Simulation summary

crystal	space group	functional	remark	enthalpy of mixing ΔH_mix from the Pm end members NbW₃Se₈ and NbW₃S₈ [meV per atom]
NbW3Se3S5	Pm	rev-vdW-DF2	doubtful: the cell and its end members may not have kept one structure	-3.842